Simulation summary

With DFT (r2SCAN), we obtain for monoclinic Hf6 O11 S1 [P21/c] a net magnetization of 0.00 μB/atom.

Calculations on a neutral O vacancy in Sr2FeMoO6 [I4/m] (O-rich) with DFT (r2SCAN) yield an energy of formation of 4.77 eV.

Calculations on Ti4P2N3 [P63/mmc] with DFT (r2SCAN) yield a bulk modulus B0 of 216 GPa.

With hybrid DFT (HSE06), we obtain for orthorhombic B2 Mg3 O6 [Pnnm] a computed Eg of 7.40 eV.

Calculations on rhombohedral Cd5 Ga5 N8 Zr16 [R3m] with DFT (r2SCAN) yield a net magnetization of 0.00 μB/atom.

With DFT (r2SCAN), we obtain for a (0 4 1) slab of orthorhombic Hf2 Re1 [Cmcm] a WF of 3.77 eV.

With r²SCAN+rVV10, we obtain for orthorhombic B1 S1 Zr1 [Cmcm] a bulk modulus B0 of 72 GPa.

With r²SCAN+U, we obtain for the (100) surface of GaVO4 [I-4] (on: cation) (remark: with the H2O split) a ΔE_ads(H2O) at a metal/metalloid cation site of -1.34 eV and an E_ads(H2O) − E_ads(NH3) on a metal or metalloid ion of 0.52 eV.

With r²SCAN+rVV10, we obtain for orthorhombic H2 Na2 Te1 Zn1 [Pnma] a computed direct gap Eg^dir of 2.60 eV.

Calculations on CuC12As4N12F31 [P1] with HSE06+D3 yield an E_form of -1.22 eV/atom.

Calculations on a (1 1 0) slab of cubic Re1 Ta2 Zn1 [Fm-3m] with DFT (PBEsol) yield an E_surf of 2.13 J m⁻².

With DFT (r2SCAN), we obtain for PbTcO3 [Imma] an E_form of -1.50 eV/atom.

With DFT (r2SCAN), we obtain for monoclinic Co1 Mn3 Sc2 [C2/m] a net magnetization of 0.39 μB/atom.

Calculations on H_i in monoclinic Hf5 O24 Sn7 [P2] with the study of a defect in DD-RSH-CAM (with r²SCAN+rVV10's lattice and size correction) yield a formation energy of interstitial H⁺ with the Fermi level at the valence band maximum (DD-RSH-CAM, H2 gas reference) of -3.43 eV.

With r²SCAN+rVV10, we obtain for a (1 1 0) slab of tetragonal F20 O4 Si1 Te4 [I-4] an ionization potential of 10.21 eV.

With HSEsol, we obtain for monoclinic As2 O10 Sr5 [P21] a net magnetization of 0.00 μB/atom.

With r²SCAN+D4, we obtain for the (11-20) surface of HfMo6S14Cl12 [R-3m] an E_surf of 0.25 J m⁻².

Calculations on rhombohedral Au1 C2 Nb2 S1 Ta1 [R3m] with DFT (r2SCAN) yield a shear modulus of elasticity of 84 GPa and a Young's modulus of elasticity of 220 GPa.

Calculations on Mg3Zn12AlOF31 [Cm] with r²SCAN+rVV10 yield a computed Eg of 3.49 eV.

With r²SCAN+rVV10, we obtain for rhombohedral As2 Cs6 Se1 Zn1 [R-3m] a net magnetization of 0.00 μB/atom.

Calculations on orthorhombic O6 Si2 Ti1 [Fdd2] with hybrid DFT (HSE06) yield a computed direct gap Eg^dir of 6.33 eV, a crystal density of 2.07 g/cm^3 and an energy relative to competing phases of 35 meV per atom.

Calculations on a (0001) slab of hexagonal B2 Os3 Zn2 [P63/mmc] with DFT (r2SCAN) (remark: on (0001), next to Zn) yield a r2SCAN activation energy for H2 dissociation from the gas phase of 1.27 eV, a r2SCAN transition-state energy for H2 dissociation of 1.27 eV and an E_ads(dissociated H2, adjacent fragments, r2SCAN) of 0.58 eV.

With r²SCAN+U+rVV10, we obtain for orthorhombic Cu1 N2 O6 [Pbca] (remark: the magnetic order is undecided) a site magnetic moment (max.) of 0.72 μB, a saturation magnetization of 0.00 T and a min(E_non-FM) − EFM of -1 meV per magnetic atom.

Calculations on rhombohedral Ni1 O2 Zn1 [R-3m] with hybrid DFT (HSE06) yield an E_form of -1.44 eV/atom.

With r²SCAN+rVV10, we obtain for ThP2S6 [P42/m] an average volume per atom of 26.1 Å³/atom.

With hybrid DFT (HSE06), we obtain for monoclinic Ca3 Cd1 O5 Sr1 [Cm] a computed Eg of 4.32 eV.

With DFT (r2SCAN), we obtain for orthorhombic Co18 Fe6 Na3 P14 Si1 [Cmm2] a net magnetization of 0.00 μB/atom.

Calculations on orthorhombic S1 Zn1 [Pnma] with hybrid DFT (HSE06) yield a computed direct gap Eg^dir of 3.37 eV. In the lab, S1 Zn1 (β, F-43m) shows a band gap of 3.54 eV (300 K).

Calculations on orthorhombic Bi1 S2 Sb1 Se2 [Cmc21] with hybrid DFT (HSE06) yield a computed Eg of 1.30 eV.

Calculations on Li3YPt2In2 [R3m] with DFT (r2SCAN) yield a mean specific surface energy of the Wulff polyhedron of 0.91 J m⁻², a largest {hkl} Wulff area fraction of 24 %, a Wulff shape flatness of 1.09, an elongation ratio of the Wulff shape of 1, a Wulff crystal sphericity of 0.96 and a nanoparticle formation energy (size 5 nm) of -0.601 eV/atom.

With DFT (PBEsol), we obtain for orthorhombic Cs1 Ge5 Y4 [Cmcm] a crystal density of 5.24 g/cm^3, an energy relative to competing phases of 43 meV per atom and a N(EF) of 0.55 per eV per atom.

Calculations on Bi5GaSi6O21 [P1] with B3LYP yield a computed direct gap Eg^dir of 5.14 eV, a crystal density of 5.81 g/cm^3 and an energy relative to competing phases of 68 meV per atom.